r2SCAN meta-GGA gives YWAs3 (P21/m) a shortest bond length from W to its first coordination sphere of 2.360 Å and a longest W bond length in the first coordination shell of 2.615 Å.
r2SCAN meta-GGA predicts that WMoV9 (No. 8) has a shortest bond length from W to its first coordination sphere of 2.544 Å and a longest W bond length in the first coordination shell of 3.062 Å.